## tetragonal Na2MgIn3 (space group P4/mmm, #123)
PBE results
total magnetic moment per atom: 0.00 Bohr magnetons per atom